Simulation summary

compound	space group	system	theory	calculated largest energy gap near the Fermi level [eV]	calculated E_gap (HOMO-LUMO) [eV]
HgZn3Se2Te2	P3m1	Sb substituting for Se (next to 4 Zn), 1 in 8	HSE06	0.916	0.000
Mg2Sn2P3As	C2	-	PBEsol	1.042	1.042